According to DFT (r2SCAN), Y3Ga2Al2N7 [R3m, No. 160] has an electron effective mass m* of 0.36 m_0.

According to PBEsol+SOC, Cr2PdTe6 [P-31m, No. 162] (under an applied pressure of 2 GPa) has a magnetic moment of 0.56 Bohr magnetons per atom.

At the DFT (LDA) level, FeCu2Pt2Pd4 [Imm2] shows a N(E) within ~0.2 eV of E_F of 0.676 states/eV per atom, an electron spin polarization in an energy window around E_F of -15.50 % and a largest local spin magnetic moment μ_spin of 3.039 μB.

According to mBJ, orthorhombic perovskite magnesium titanium trioxide has a calculated minimum direct band gap of 3.466 eV. Experimentally, MgTiO3 (geikielite, R-3) has a band gap of 3.7 eV.

At the DFT (r2SCAN) level, CdZn4Se2Te3 [C2/m, No. 12] (under an applied pressure of 1.5 GPa) shows a N(E) within ~0.2 eV of E_F of 0.211 states/eV per atom.

According to PET-OMat-S (machine-learned potential), Co4NiCu5 [Cm, No. 8] (+2.4% equibiaxial strain in (100)) has a V/N of 11.7 Å³ per atom.

According to rigid-ion Morse (force field), Sc2Ti2O7 [Fd-3m, No. 227] has a V/N of 11.1 Å³ per atom.

At the DFT (PBEsol) level, AlB2 (aluminium diboride) [P6/mmm, No. 191] (under uniaxial strain of +1% in the [1-100] direction) shows a N(E) within ~0.2 eV of E_F of 0.124 states/eV per atom, an E(ε) − E(0) of 1.529 meV per atom and an axial stress under uniaxial loading (tensile positive) of 5.534 GPa.

At the DFT (PBEsol) level, V2ZrTaW4Si4 [Amm2, No. 38] shows a B_0 of 236 GPa.

According to PET-OMat-S (machine-learned potential), Ti5Mo4Ni [P4/mmm, No. 123] has a lowest optical-branch frequency at the BZ center (negative for an imaginary mode) of 23.73 cm-1.

At the DFT (LDA) level, SnGe6Se3S2Te2 [Imm2, No. 44] (under an applied pressure of 1 GPa) shows a calculated E_g of 0.00 eV.

According to DFT (r2SCAN), BeO (beryllium monoxide) [P42/mnm, No. 136] (+3% equibiaxial strain in (100)) has a strong-absorption onset (α = 10 μm⁻¹) of 8.401 eV, an optical reflectivity at a wavelength of 589 nm of 6.379 %, a n at 589 nm of 1.676, a k at 589 nm of 0.000, a n at 193 nm of 1.818 and a k at 193 nm of 0.000. Experimentally, unstrained BeO (hexagonal, P63mc) has a refractive index of 1.72 (at 589 nm).

At the r²SCAN+rVV10 level, Cr2SSe2 [R-3m, No. 166] shows a calculated E_g of 0.24 eV.

At the PET-MAD-S 1.6+D3(BJ) (machine-learned potential) level, Li2MgI4 [Cmmm, No. 65] shows a formation energy of -1.55 eV atom⁻¹.

According to rVV10, SnW3Se5Te3 [P3m1] (on the lattice of VW3Se5Te3) has a N(E) within ~0.4 eV of E_F of 0.518 states/eV per atom.

At the DFT (r2SCAN) level, Mg3Sb2O8 [Cmce, No. 64] shows a V/N of 11.9 Å³ per atom.

At the DFT (PBEsol) level, Mn5B3 [I4/mcm, No. 140] shows a N(E) within ~0.4 eV of E_F of 0.865 states/eV per atom, an electron spin polarization in an energy window around E_F of 31.38 %, an arithmetic mean of the Voigt and Reuss shear moduli of 176.1 GPa, a Young's modulus (Voigt–Reuss–Hill average) of 437.8 GPa, a C11 of 519.7 GPa and a C12 of 135.6 GPa.

According to SCAN+rVV10, CsAcSe2 [P63/mmc, No. 194] has a formation energy of -2.05 eV atom⁻¹.

According to DFT (PBEsol), PdPtBi2O8 [P2/m] (-1% biaxial strain in the (100) plane) has a distance from O to its farthest first-shell neighbor of 2.411 Å.

According to hybrid DFT (HSE06), La4SiO8 [C2/m] has a calculated E_g of 4.25 eV.

According to PET-OMAD-S (machine-learned potential), PdCuSn4 [P4/mmm, No. 123] has a formation energy of -0.23 eV atom⁻¹.

At the vdW-DF2 level, SnV2S5Te [P3m1, No. 156] (+1% equibiaxial strain in (0001)) shows a magnetic moment of 0.22 Bohr magnetons per atom.

According to SevenNet-l3i5 (machine-learned potential), Sn8Pb [I4/mmm, No. 139] (remark: without LO-TO splitting) has a highest phonon wavenumber at q = 0 (without LO–TO splitting) of 86 cm-1.

At the PET-OMat-S (machine-learned potential) level, HfNbCrN3 [C2/m, No. 12] (remark: not the ground state) shows a speed of sound (shear waves, polycrystal) of 3.187 km/s and a θ_D^el of 483.5 K.